Simulation summary

Within EAM (force field), tetragonal TaMo<sub>3</sub>(101) surface (P4/nmm) (9.2 Å film) is found to have a surface energy of 2.59 J/m2.
Within DFT (PBEsol), the neutral molybdenum self-interstitial (Mo<sub>i</sub>) in tetragonal Fr<sub>2</sub>MoOCl<sub>5</sub> (I4mm) (36-atom cell) is found to have a calculated gap between filled and empty levels of 0.000 eV.
Within HSE06 hybrid DFT, tetragonal Mg<sub>6</sub>RhAg(100) surface (I4/mmm) (9.1 Å film) is found to have a calculated band gap of 0.00 eV.
Within r2SCAN meta-GGA, a neutral bromine monovacancy (VBr) (next to 4 Na) in monoclinic Rb<sub>2</sub>Na<sub>3</sub>Br<sub>5</sub> (C2/m) (30-atom cell) is found to have a net spin moment of the cell of 1 μB and a largest spin moment on one atom of 0.055 μB.
A neutral platinum monovacancy (VPt) in tetragonal BaPtZn<sub>3</sub> (I4mm) (25-atom cell, from the pure elements) was studied in vdW-DF2 (remark: doubtful: it includes the strain energy of another functional's geometry), where its defect formation energy equals 2.42 eV.
cubic VMnFeCo(110) surface (F-43m) (8.0 Å film) was studied in r2SCAN meta-GGA (remark: doubtful), where its calculated band gap equals 0.00 eV.
Within r2SCAN+rVV10, a phosphorus dopant on a tellurium site (PTe) (site 1 of 2) in trigonal NbMo<sub>3</sub>Se<sub>6</sub>Te<sub>2</sub> (P3m1) (1 in 8) is found to have a lattice constant a of 3.397 Å, a lattice constant c of 26.40 Å, a mean distance from the doped site to its 3 nearest neighbours of 2.405 Å and a change in volume per atom of -0.991 %.
tetragonal Y<sub>4</sub>InSe<sub>2</sub>S (I4/mmm) was studied in DFT-LDA, where its density of states within about 0.4 eV of the Fermi level equals 0.300 states/eV per atom and its energy of mixing from Y4InSe3 and Y4InS3 in the I4/mmm structure equals 1.933 meV/atom.
Within TM, hexagonal Sc<sub>3</sub>Zr (P6<sub>3</sub>/mmc) is found to have a density of states within about 0.2 eV of the Fermi level of 1.857 states/eV per atom.
Within vdW-DF2, tetragonal LaRuPdSi<sub>2</sub>(100) surface (I-4m2) (6.2 Å film) is found to have a density of states within about 0.2 eV of the Fermi level of 0.736 states/eV per atom.
Within vdW-DF-cx, a neutral hydrogen interstitial (H<sub>i</sub>) in tetragonal AuHf (P4/nmm) (32-atom cell, from the pure elements) (remark: doubtful: it includes the strain energy of another functional's geometry) is found to have a defect formation energy of -0.88 eV.
Within r2SCAN+SOC, a tin dopant on an antimony site (SnSb) in tetragonal Ba<sub>2</sub>Au<sub>4</sub>Ga<sub>3</sub>Sb (P-4m2) (1 in 4) (remark: doubtful: it includes the strain energy of another functional's geometry) is found to have a substitution energy of -0.06 eV.